Calculated properties

At the MVS level, CrPt₃ (I4/mmm, No. 139) (treated as non-magnetic) shows a near-Fermi-level density of states (DOS, window half-width ≈ 0.4 eV) of 1.480 states/eV per atom.
According to HISS, ordered Ir₂Si₀.₅Ge₀.₅ (Pmn2₁, No. 31) (+3.6% shear deformation between [100] and [001]) has a near-Fermi-level density of states (DOS, window half-width ≈ 0.4 eV) of 0.298 states/eV per atom, an energy relative to the unstrained structure of 7.423 meV atom⁻¹ and a shear stress of 4.874 GPa.
At the r2SCAN meta-GGA level, TaCo2B (P21/c) shows a near-Fermi-level density of states (DOS, window half-width ≈ 0.4 eV) of 0.776 states/eV per atom, a G_H of 146.1 GPa, a Hill Young's modulus E_H of 376.5 GPa, a Voigt-Reuss-Hill Poisson ratio ν_VRH of 0.289, an isotropic aggregate V_P of 6.343 km/s and a polycrystalline transverse sound velocity of 3.458 km/s.
According to mTASK, SrCaIr₂In₈ (Pmm2, No. 25) has a near-Fermi-level density of states (DOS, window half-width ≈ 0.4 eV) of 0.230 states/eV per atom.
According to HSE06 hybrid DFT, ZrNbCu₂Sn₄ (Cmm2, No. 35) (Cmm2 site ordering) has a near-Fermi-level density of states (DOS, window half-width ≈ 0.4 eV) of 0.246 states/eV per atom.
At the DFT (PBEsol) level, V2Ti3Hf2N7 (R3m) shows a near-Fermi-level density of states (DOS, window half-width ≈ 0.4 eV) of 0.494 states/eV per atom.
According to PBEsol+SOC, V₂MnPd₉ (P4/mmm, No. 123) has a near-Fermi-level density of states (DOS, window half-width ≈ 0.4 eV) of 0.895 states/eV per atom, a highest spin moment of any atom of 3.948 μB and a maximum absolute site-resolved orbital moment m_orb of 0.012 μB.
At the r2SCAN meta-GGA level, Co2Al5 (R-3m) (no spin) shows a near-Fermi-level density of states (DOS, window half-width ≈ 0.4 eV) of 0.635 states/eV per atom.